DFT results

Within PBE+U, Tb2Tl2V2O7 (P-3m1) is found to have an E_form of -2.35 eV atom⁻¹.

Within DFT (PBE), CdMnSeTe (R3m) (antiferromagnetic order between adjacent (10-11) planes) is found to have a highest spin magnetic moment among all atomic sites of 4.673 μ_B.

Within DFT-LDA, HfTiO4 (P-4m2) (under 6 GPa pressure) (remark: doubtful) is found to have a hole effective mass m_h* harmonically averaged over directions of 1.436 m_0.

Pb2HfSnO6 (P4/mmm) (under 2.5 GPa pressure) was studied in LAK, where its theoretical minimum vertical band gap equals 3.208 eV.

SrSnBi2 (I4/mmm) was studied in DFT (PBEsol), where its cell volume per atom equals 30.2 Å³ per atom.

CaLaAuSi3 (Amm2) (-1.5% biaxial strain in the (001) plane) was studied in r2SCAN meta-GGA, where its d_max from La to its first coordination shell equals 3.311 angstrom and its (001) out-of-plane strain equals 0.886 %.

Within LAK, Au2BiScO4 (P-3m1) (+1.5% isotropic strain within the (0001) plane) is found to have a theoretical minimum vertical band gap of 2.435 eV.

Within DFT (PBEsol), NaZnHBr2 (Pmmm) is found to have a hole effective mass m_h* harmonically averaged over directions of 0.793 m_0.

B2 AlCo (Pm-3m) was studied in MACE-MPA-0 (machine-learned potential) (remark: without LO-TO splitting), where its highest Γ-point phonon frequency equals 289 1/cm.

Within DFT (PBEsol), Ni4MgGe (P-6m2) (under 10 GPa pressure) is found to have a density of states N(E) averaged over approximately E_F ± 0.2 eV of 0.593 states/eV per atom.

Within SCAN, Mn2STe (P3m1) (remark: doubtful: it includes the strain energy of another functional's geometry) is found to have an E_form of -0.64 eV atom⁻¹.

Within WC, SnGeO2 (P4/nmm) is found to have a theoretical band gap of 0.80 eV.